Computed values

Compound; Case; Functional; Remark; Result
pristine molybdenum (110) substrate; N atom (bonded to O and Co, and to 3 Mo of the surface) of intact adsorbed Co(CO)3(NO), θ = 0.89 nm⁻²; r2SCAN ΔSCF on r2SCAN+rVV10 geometries; its lab check passed, but had no case like this; N 1s core-level binding energy relative to EF (calibrated against one experimental peak) 398.88 eV
amorphous HfO2 with 6.7 F per nm²; "N atom (bonded to H and 2 C, and to Hf of the surface; donating an H bond to F) of intact adsorbed HNMe2, coverage 0.84 per nm²"; PBEsol ΔSCF on r2SCAN+rVV10 geometries; "its lab check passed, but had no case like this; one small patch, and a learned potential made the glass; the surface is metastable, as it has a lower form; a bond of the surface opens"; N 1s binding energy (referenced to the vacuum level of the adsorbate-free surface, calibrated to one measured line) 405.84 eV